Simulation summary

Ge5SiN8 in F-43m, +4.5% uniaxial strain along [111]
functional: GLLB-SC
hole mass (harmonic mean over directions): 1.247 m_e

AsPN2F4 in Cm
functional: PBE+D3(BJ)
remark: doubtful
hole mass (harmonic mean over directions): 3.201 m_e

B2Ga3N5 in I-4m2, +1.5% [001]/[110] shear strain
functional: LAK
hole mass (harmonic mean over directions): 0.531 m_e
energy relative to the unstrained cell: 1.066 meV/atom
shear stress: 2.788 GPa

K2SnCl6 in Fm-3m
functional: r2SCAN
remark: doubtful
hole mass (harmonic mean over directions): 1.171 m_e

Sr2CaTi2O7 in I4mm, +2.25% biaxial strain in the (100) plane, other dimensions held
functional: revPBE
hole mass (harmonic mean over directions): 1.473 m_e

C2SiSn in P3m1
functional: r2SCAN
hole mass (harmonic mean over directions): 0.459 m_e

O6PbSn2Sr in I-42m
functional: PBE
hole mass (harmonic mean over directions): 1.512 m_e

BiClTe in P63mc, ε_[0001] = -0.75%, uniaxial
functional: r²SCAN+D3(BJ)
hole mass (harmonic mean over directions): 0.804 m_e
energy relative to the unstrained cell: 0.113 meV/atom
uniaxial stress, positive in tension: -0.142 GPa